First-principles data

r2SCAN with spin–orbit coupling gives cubic Cu3AsS4 [P-43m, No. 215] (remark: The undoped crystal's own electrons and holes change the coefficient by 10 μV/K or more up to 10²¹ per cm³ at 300 K, up to 10²¹ at 600 K and up to 10²¹ at 900 K, and the second set's often at heavier doping and lower temperature too. Those values hang on the overlap, and on giving electrons and holes the same relaxation time. r2SCAN can close a real gap. HSE06 gives these bands no gap) a carrier concentration n = p in the undoped material at 300 K of 1.1e+21 cm⁻³, a carrier concentration n = p in the undoped material at 600 K of 1.2e+21 cm⁻³ and a carrier concentration n = p in the undoped material at 900 K of 1.3e+21 cm⁻³.
r2SCAN with spin–orbit coupling predicts that tetragonal NH4AgMoS4 [I-4, No. 82] (remark: The undoped crystal's own electrons and holes change the coefficient by 10 μV/K or more up to 10¹⁸ per cm³ at 900 K, and the second set's often at heavier doping and lower temperature too. Those values hang on the gap, and on giving electrons and holes the same relaxation time. r2SCAN usually makes a gap too narrow. HSE06 gives these bands a gap of 2.02 eV) has a carrier concentration n = p in the undoped material at 900 K of 1.1e+17 cm⁻³.
r2SCAN with spin–orbit coupling predicts that TmCuGe [P63/mmc] (remark: The undoped crystal's own electrons and holes change the coefficient by 10 μV/K or more up to 10²¹ per cm³ at 300 K, up to 10²¹ at 600 K and up to 10²¹ at 900 K, and the second set's often at heavier doping and lower temperature too. Those values, of which some even have their sign reversed, hang on the overlap, and on giving electrons and holes the same relaxation time. r2SCAN can close a real gap. In the DFT code and without spin-orbit coupling, HSE06 gives these bands no gap) has a carrier concentration n = p in the undoped material at 300 K of 1.1e+21 cm⁻³, a carrier concentration n = p in the undoped material at 600 K of 1.2e+21 cm⁻³ and a carrier concentration n = p in the undoped material at 900 K of 1.3e+21 cm⁻³.
r2SCAN with spin–orbit coupling gives HgCd2S3 [Cmc21] (remark: The undoped crystal's own electrons and holes change the coefficient by 10 μV/K or more up to 10¹⁸ per cm³ at 900 K, and the second set's often at heavier doping and lower temperature too. Those values hang on the gap, and on giving electrons and holes the same relaxation time. r2SCAN usually makes a gap too narrow. HSE06 gives these bands a gap of 1.60 eV) a carrier concentration n = p in the undoped material at 600 K of 1.2e+15 cm⁻³ and a carrier concentration n = p in the undoped material at 900 K of 6.3e+16 cm⁻³.
HSE06 with spin–orbit coupling predicts that monoclinic Ag5AuF6 [C2/m, No. 12] has a carrier concentration n = p in the undoped material at 900 K of 4.8e+15 cm⁻³.
r2SCAN with spin–orbit coupling predicts that cubic In7AlSb8 [F-43m, No. 216] (remark: The undoped crystal's own electrons and holes change the coefficient by 10 μV/K or more up to 10¹⁸ per cm³ at 300 K, up to 10¹⁹ at 600 K and up to 10¹⁹ at 900 K, and the second set's often at heavier doping and lower temperature too. Those values, of which some even have their sign reversed, hang on the gap, and on giving electrons and holes the same relaxation time. r2SCAN usually makes a gap too narrow. HSE06 gives these bands a gap of 0.38 eV) has a carrier concentration n = p in the undoped material at 300 K of 5.6e+16 cm⁻³, a carrier concentration n = p in the undoped material at 600 K of 6.2e+17 cm⁻³ and a carrier concentration n = p in the undoped material at 900 K of 2.4e+18 cm⁻³.
r2SCAN with spin–orbit coupling predicts that orthorhombic Pd3S [Cmcm, No. 63] (remark: The undoped crystal's own electrons and holes change the coefficient by 10 μV/K or more up to 10²¹ per cm³ at 300 K, up to 10²¹ at 600 K and up to 10²¹ at 900 K, and the second set's often at heavier doping and lower temperature too. Those values, of which some even have their sign reversed, hang on the overlap, and on giving electrons and holes the same relaxation time. r2SCAN can close a real gap. HSE06 gives these bands no gap) has a carrier concentration n = p in the undoped material at 300 K of 1.2e+21 cm⁻³, a carrier concentration n = p in the undoped material at 600 K of 1.4e+21 cm⁻³ and a carrier concentration n = p in the undoped material at 900 K of 1.7e+21 cm⁻³.
r2SCAN with spin–orbit coupling predicts that monoclinic AgAuP3 [C2/m, No. 12] (remark: The undoped crystal's own electrons and holes change the coefficient by 10 μV/K or more up to 10¹⁸ per cm³ at 300 K, up to 10¹⁹ at 600 K and up to 10²⁰ at 900 K, and the second set's often at heavier doping and lower temperature too. Those values, of which some even have their sign reversed, hang on the gap, and on giving electrons and holes the same relaxation time. r2SCAN usually makes a gap too narrow. HSE06 gives these bands a gap of 0.56 eV) has a carrier concentration n = p in the undoped material at 300 K of 1.9e+17 cm⁻³, a carrier concentration n = p in the undoped material at 600 K of 3.2e+18 cm⁻³ and a carrier concentration n = p in the undoped material at 900 K of 1.1e+19 cm⁻³.